First-principles data

Mn3Cu2O5 (R-3m) was studied in PBE+U, where its N(E) within ~0.2 eV of EF equals 0.372 states/eV per atom, its near-EF spin polarization equals 100 % and its maximum local spin moment equals 4.421 Bohr magnetons.